First-principles data

Q: What does ωB97M-V/SMD//B3LYP-D4 with no outer waters give for [Au(C6H5N3)(H2O)]⁺ in aqueous solution (linear, singlet, ligand bound by 1 ring N, protonated at ring N; ligand, in any protonation state: benzotriazole)?
A: The net atomic charge of gold from intrinsic atomic orbitals is 0.56 e, the intrinsic atomic orbital charge on the benzotriazole ligand is 0.26 e, the intrinsic atomic orbital (IAO) charge of the aqua ligand is 0.18 e and the IAO charge on the most positive H is 0.455 e.

Task: estimate the optB88-vdW//rev-vdW-DF2 result for decomposition of adsorbed CH3C to adsorbed CH3 and adsorbed atomic carbon on Al-terminated Al3Ta(110) (remark: the same calculation in rev-vdW-DF2 missed its lab check).
Answer: forward activation barrier from the adsorbed reactant 1.97 eV

Task: estimate the ωB97M-V with measured sublimation enthalpies result for the reaction Ru(dmpd)2(g) + 7 N2H4(g) → Ru(s) + 14 HCN(g) + 18 H2(g) (dmpd: 2,4-dimethylpentadienyl) (remark: this method missed its lab check).
Answer: reaction enthalpy ΔH at T = 298 K 12.32 eV

Task: estimate the transition-state theory on PBEsol with r²SCAN+rVV10's prefactor result for a single Cu adatom on clean α-Al2O3(0001) (remark: the same calculation in r2SCAN+rVV10 missed its lab check on barriers).
Answer: k_hop per path along the easiest direction (T = 25 °C) 2.5e+08 s⁻¹, k_hop per path along the easiest direction (T = 100 °C) 1.5e+09 s⁻¹, k_hop per path along the easiest direction (T = 250 °C) 1.1e+10 s⁻¹ and k_hop per path along the easiest direction (T = 400 °C) 3.5e+10 s⁻¹

Q: What does harmonic transition-state theory on RPBE//rev-vdW-DF2 give for CH3CH(CH2)NC(CH3)NCH(CH3)CH3(ads) → CH3CH(CH3)NC(CH3)NC(CH2)CH3(ads) + H(ads) on Al-terminated θ-phase CuAl2(001)?
A: The log10 of the forward rate constant in s⁻¹ at 200 °C is 2.8, the log10 of the forward rate constant in s⁻¹ at 300 °C is 4.6, the log10 of the forward rate constant in s⁻¹ at 400 °C is 5.9 and the log10 k_b (s⁻¹ per site, unit coverages) at 300 °C is 10.2.

Task: estimate the r²SCAN-D4//ωB97X-D3(BJ) result for gaseous BEt2Cl (name: chlorodiethylborane) (remark: this method's mean absolute error is over its lab check's limit).
Answer: VIE 9.72 eV

Q: What does r²SCAN+rVV10 with HSE06 band edges give for indium on the cadmium site in hexagonal CdS (under the most favourable growth conditions for the dopant, Δμ_In = 0 eV and Δμ_Cd = -0.16 eV relative to the elemental phases) (remark: not checked against measurements)?
A: The energy of formation for net charge +1 with the electron chemical potential at the VBM is -1.65 eV and the formation energy with the Fermi level at midgap is -0.54 eV.

Task: estimate the LAK on r²SCAN geometries result for an O atom (bonded to 4 Zn; 2.60 Å from the defect) at interstitial H (charge +1; as a hydroxyl; nearest metals Zn at 2.3 Å, Ga at 2.4 Å, Zn at 2.4 Å, In at 2.6 Å and Zn at 2.7 Å) in melt-quenched amorphous InGaZnO4 (quench rate 3 K/ps) (remark: such values missed their lab check; a learned potential made the glass; the sign means little, as η is near 1).
Answer: ¹⁷O quadrupole coupling constant (C_Q) -1.51 MHz

Task: estimate the transition-state theory on optB88-vdW//r²SCAN+rVV10 result for the reaction [C2H3O2]* + Ru(tmm)(CO)3 → [C2H3O2]Ru(tmm)(CO)2* + CO (Ru(tmm)(CO)3 = tricarbonyl(trimethylenemethane)ruthenium) at a full inhibitor layer of acetic acid (bound by AcOH → C2H3O2* + ½ H2; 7.4 per nm²), less one molecule per cell, on bare W(110) (1.48 nm² cell, gas at 10 Pa) (remark: not checked against measurements; a lower path may exist; an unconfirmed saddle; with estimated vibrations).
Answer: common logarithm of the net per-site reaction rate in s⁻¹ at 150 °C, competition from other reactions ignored -23.6, common logarithm of the net per-site reaction rate in s⁻¹ at 250 °C, competition from other reactions ignored -19.7 and common logarithm of the net per-site reaction rate in s⁻¹ at 350 °C, competition from other reactions ignored -17.1

Task: estimate the a collision-limit estimate on PBE0-D3(BJ) result for the gas-phase reaction RhCp(C2Me2)(CO) → RhCp(CO) + butyne (C2Me2: 2-butyne, butyne: 2-butyne) (remark: not checked against measurements; a ground state's spin is unsure).
Answer: log₁₀ of the upper-bound high-pressure-limit rate coefficient in s⁻¹ at 200 °C -2.1, log₁₀ of the upper-bound high-pressure-limit rate coefficient in s⁻¹ at 300 °C 1.5 and log₁₀ of the upper-bound high-pressure-limit rate coefficient in s⁻¹ at 400 °C 4.1

Task: estimate the HSE06 result for magnesium on the hafnium site in monoclinic HfO2 (total magnetic moment 1 μB for q = +1 and 0 μB for q = 0) (remark: the same atoms are lower as another defect; the host also self-traps holes; from an extrapolated curve; such barriers missed their lab check, and real ones can be far lower).
Answer: classical barrier for hole capture at charge state 0 (configuration-coordinate diagram) 0.04 eV and hole capture barrier from Marcus theory (initial charge state 0) 0.07 eV

Q: What does r²SCAN+rVV10 give for an isolated Cu adatom on Cu(111) with 0.25 ML of Zr substituted into the surface layer (remark: the added element's arrangement is assumed)?
A: The shortest interatomic distance to Cu at the equilibrium adsorption site (lowest in energy) is 2.39 Å, the adatom z coordinate at its ground-state site, with the clean surface's topmost atom at z = 0 is 1.17 Å, the q_Bader at the most stable adsorption site is -0.44 e and the magnitude of the adatom's Hirshfeld magnetic moment (spin only) at the lowest-energy site is 0.00 μB.